First-principles data

We ran rev-vdW-DF2 on CH3CH(CH3)OH adsorbed on Ru(0001) precovered with 2,3-dimethylbutadiene at 1.3 molecules per nm² (1.59 nm² cell, dmbd: 2,3-dimethylbutadiene) and found that its net Bader charge of the adsorbate is -0.01 e, its change in work function due to adsorption is -0.32 eV and its largest harmonic frequency of the adsorbed species is 3505 cm-1.
We ran rev-vdW-DF2 on HCN adsorbed on Ir(111) with an N precoverage of 3.9 nm⁻² (lateral cell area: 1.03 nm²) and found that its net Bader charge of the adsorbate is -0.01 e, its change in work function due to adsorption is -1.22 eV and its largest harmonic frequency of the adsorbed species is 3368 cm-1.
We ran rev-vdW-DF2 on SiH2Cl on Si-terminated tetragonal WSi2(112) with 8.0 preadsorbed Cl atoms per nm² (lateral cell area: 1.24 nm²) (remark: the surface itself rearranges; the layer rearranges into a higher form than its reference, and a lower one may exist; the layer has a lower arrangement that the search missed; may include a further rebuilding of the surface) and found that its net Bader charge of the adsorbate is 0.17 e, its change in work function due to adsorption is -0.23 eV and its largest harmonic frequency of the adsorbed species is 2180 cm-1.
We ran rev-vdW-DF2 on atomic Si adsorbed on Ni-terminated δ-Ni2Si(100) (axes b < a < c) precovered with 13.4 Si per nm² (lateral cell area: 1.05 nm²) and found that its net Bader charge of the adsorbate is 0.18 e, its change in work function due to adsorption is 0.02 eV and its largest harmonic frequency of the adsorbed species is 265 cm-1.